formula; symmetry; method; single-crystal elastic constant C11 [GPa]; single-crystal elastic constant C12 [GPa]; single-crystal elastic constant C13 [GPa]; single-crystal elastic constant C33 [GPa]; single-crystal elastic constant C44 [GPa]
Ni3GeS4O; P-6m2; CHGNet 0.3.0 (machine-learned potential); 158.9; 113.7; 66.37; 316.4; -6.49
trigonal GdO3Sc; P3m1; MACE-MPA-0 (machine-learned potential); 222.0; 142.7; 92.62; 161.9; 70.05
trigonal Au5HgO6Sb; P-31c; SevenNet-0 (machine-learned potential); 104.0; 101.6; 83.97; 169.7; 11.94
tetragonal CuInN2Rb; P-4m2; PET-OMat-S (machine-learned potential); 44.78; 75.51; 25.98; 65.48; 1.59